Compound, Symmetry, System, measured, Theory, Remark, Mean electron mass [m_e]
C2H9N11O8, No. 15, 1 GPa, -, LDA, doubtful, 5.43
Rb2CaSe2O8, No. 166, (0001) in-plane biaxial strain of -0.75%, -, PBEsol, -, 0.50
Mg6Te5Se, No. 12, uniaxially strained by -1.2% along [010], -, PBEsol, doubtful, 0.22
NaAu3ZrTe4, No. 111, (100) in-plane biaxial strain of -1.2%, -, r2SCAN, -, 0.50
Li2Ba2PBi, No. 187, -, -, PBEsol, -, 0.35
MgIn2SiN4, No. 121, -, -, HSE06, -, 0.23
C2HgN2, No. 122, -, -, EV93, -, 1.53
Kr, Im-3m, -, "Kr (solid, Fm-3m): electron mass 0.5 m_e (from Wannier series of methyl iodide impurity, impurity absorption spectra)", rMS-RPBEl, -, 0.56
C8H12N4, No. 2, uniaxially strained by -2.4% along [001], -, vdW-DF-cx, -, 4.24
Li4HfS4, No. 121, -, -, TASK, -, 0.91
Sn2TeO5, No. 114, -, -, MS-B86bl, -, 2.76
FrKNaSb, No. 164, -, -, TASK, -, 0.26
C18H4F4N4S4, No. 2, -, -, r²SCAN+D4, doubtful, 2.46
NaLiSc2S4, No. 156, (0001) in-plane biaxial strain of -1.5%, -, PBEsol, -, 0.73
Mg2Ti2Ir2InAl, No. 115, (001) in-plane biaxial strain of +1%, -, WC, doubtful, 0.98
ScCsSe2O8, P-3m1, on the lattice of ScTlSe2O8, -, MS2, -, 0.62
Mg3AsCl3, No. 6, -, -, r2SCAN, -, 0.34
Zr2SnS6, No. 164, (0001) in-plane biaxial strain of -2.4%, -, rev-vdW-DF2, -, 0.47
MgW5Se8, No. 216, -, -, MVS, -, 0.54
Pb3Sn3SSe5, No. 156, -, -, r2SCAN, doubtful: the gap is so narrow that the bands may be inverted, 0.23
C2N2O6S2, No. 15, -, -, r²SCAN+D3(BJ), doubtful, 4.39
CsNa2P, R-3m, -, -, rMGGAC, -, 0.25
Au3PSe4, No. 31, -, -, r2SCAN, -, 0.44
ordered MgS0.25Se0.75, No. 38, -, -, PBEsol, -, 0.20
C8H5ClN4, No. 2, 1.5 GPa, -, r²SCAN+D3(BJ)-ATM, -, 1.52
Y3ScO6, No. 146, uniaxially strained by -0.8% along [0001], -, r2SCAN, -, 0.74
ZnLuAlS4, No. 82, -, -, PBEsol, -, 0.76
C18H12N4, No. 2, 1 GPa, -, HSE06+D3, -, 1.21
Rb2AgAuH6, No. 139, -, -, LDA, -, 0.35
cadmium metaborate, No. 87, uniaxially strained by -2.4% along [001], -, rev-vdW-DF2, -, 0.62
weberite-type La3NbO7, No. 62, (100) in-plane biaxial strain of +2.4%, -, HISS, doubtful, 1.56
B6NAs5, No. 25, -, -, PBEsol, doubtful: the gap is so narrow that the bands may be inverted, 0.35